DFT results

TM run on tetragonal zirconium molybdenum oxide ZrMoO₄ (I4₁/amd) finished: hole conductivity effective mass (directional harmonic mean) = 2.050 m₀, largest local spin magnetic moment μ_spin = 1.714 μB
r²SCAN run on monoclinic indium gallium aluminum telluride In₂GaAlTe₄ (C2) finished: hole conductivity effective mass (directional harmonic mean) = 0.654 m₀
HISS run on monoclinic AgP₃O₈ (C2/m) (remark: doubtful) finished: hole conductivity effective mass (directional harmonic mean) = 5.178 m₀
HSE run on triclinic Sn₃Ge₃Cl₁₆ (P1) finished: hole conductivity effective mass (directional harmonic mean) = 1.173 m₀
DFT-LDA run on hexagonal sodium selenide NaSe (P6₃/mmc) (remark: doubtful: the gap is so narrow that the bands may be inverted) finished: hole conductivity effective mass (directional harmonic mean) = 0.272 m₀
GGA-PBEsol run on orthorhombic Mg₂Zn₃SSe₄ (Imm2) finished: hole conductivity effective mass (directional harmonic mean) = 0.415 m₀, shear modulus (VRH average) = 22.31 GPa, E_Hill = 59.49 GPa, ν_H = 0.333, isotropic aggregate V_P = 4.577 km/s
r²SCAN run on monoclinic SnSiO₄ (Cc) (remark: doubtful) finished: hole conductivity effective mass (directional harmonic mean) = 3.779 m₀
SOGGA run on triclinic magnesium zinc lead sulfide MgZnPb₆S₈ (P1̄) finished: hole conductivity effective mass (directional harmonic mean) = 0.218 m₀
GGA-PBEsol run on monoclinic Li₂GeSO₂ (Cc) finished: hole conductivity effective mass (directional harmonic mean) = 1.365 m₀, excess enthalpy over a mechanical mixture of Imm2 Li₂GeO₃ and Imm2 Li₂GeS₃ = 98.66 meV per atom
DFT-LDA run on trigonal Pb₆STe₅ (P3̄m1) finished: hole conductivity effective mass (directional harmonic mean) = 0.121 m₀
GGA-PBEsol run on tetragonal cesium aluminum hydride Cs₂AlH₅ (P4/mmm) finished: hole conductivity effective mass (directional harmonic mean) = 0.815 m₀
DFT-LDA run on triclinic YPSe₄ (P1̄), sheet, 2 layers thick (remark: doubtful) finished: hole conductivity effective mass (directional harmonic mean) = 1.913 m₀
EV93 run on orthorhombic Be₂In₄SiGeN₈ (Amm2) finished: hole conductivity effective mass (directional harmonic mean) = 0.402 m₀
GGA-PBEsol run on monoclinic Al₆As₅P (Cm) finished: hole conductivity effective mass (directional harmonic mean) = 0.251 m₀, shear modulus (VRH average) = 40.40 GPa, E_Hill = 102.7 GPa, highest Γ-point phonon frequency of the simulation cell = 406.0 cm^-1, excess enthalpy over a mechanical mixture of F4̄3m AlAs and F4̄3m AlP = 2.542 meV per atom, ν_H = 0.271
GGA-PBEsol run on triclinic lead gold iodide Pb₂AuI₇ (P1̄) (remark: doubtful) finished: hole conductivity effective mass (directional harmonic mean) = 0.914 m₀
r²SCAN run on monoclinic SnGeSe₄ (C2/c) finished: hole conductivity effective mass (directional harmonic mean) = 0.403 m₀
DFT-LDA run on monoclinic cadmium tin oxide CdSnO₃ (P2₁/m) (remark: doubtful) finished: hole conductivity effective mass (directional harmonic mean) = 0.661 m₀
r²SCAN run on monoclinic Pb₂CdO₂I₂ (C2/m), sheet, 2 layers thick finished: hole conductivity effective mass (directional harmonic mean) = 1.103 m₀
GGA-PBEsol run on Cd4TeSe2S (Cm) finished: hole conductivity effective mass (directional harmonic mean) = 0.175 m₀, excess enthalpy over a mechanical mixture of Pmc21 Cd₂SeS and Pmc21 Cd₂TeSe = 13.79 meV per atom
MS2 run on rhombohedral Sb₄SiSe₇S (R3m) finished: hole conductivity effective mass (directional harmonic mean) = 0.551 m₀, median photon energy hν for optical transitions = 3.369 eV, excess enthalpy over a mechanical mixture of F4̄3m Sb₄SiSe₈ and F4̄3m Sb₄SiS₈ = -5.636 meV per atom
vdW-DF2 run on monoclinic Mo₃Se₂S₂Te₂ (Cm) finished: hole conductivity effective mass (directional harmonic mean) = 1.111 m₀, excess enthalpy over a mechanical mixture of Cm Mo₃S₄Te₂ and Cm Mo₃Se₄Te₂ = 8.819 meV per atom
r²SCAN run on monoclinic indium gallium aluminum arsenide InGa₂AlAs₄ (C2) finished: hole conductivity effective mass (directional harmonic mean) = 0.151 m₀, excess enthalpy over a mechanical mixture of I4̄2m In₃AlAs₄ and I4̄2m Ga₃AlAs₄ = 8.100 meV per atom
HSE run on orthorhombic Ca₄SbTe₂Br (Cccm) finished: hole conductivity effective mass (directional harmonic mean) = 0.358 m₀, median photon energy hν for optical transitions = 5.225 eV
HSE run on monoclinic barium indium oxide Ba₂In₂O₅ (C2/m) finished: hole conductivity effective mass (directional harmonic mean) = 1.351 m₀